DFT results

Task: estimate the r2SCAN+rVV10 result for rhombohedral lead hexachloroplatinate (#166).
Answer: density-of-states mass of conduction electrons 1.4 m_0, 300 K effective density of conduction-band states NC 4.2e+19 cm^-3, ΔE to next CB 0.00 eV, effective hole mass 3.1 m_0, density-of-states mass md* for holes 10 m_0 and hole effective density of states (Nv) at 300 K 8.5e+20 cm^-3

Task: estimate the r2SCAN result for monoclinic Ca2AlNbO6 (#12).
Answer: effective electron mass in the b direction 0.79 m_0, electron effective mass along a direction 2° from [001] 1.2 m_0 and CB effective mass me* at 2° from the a* direction 7.4 m_0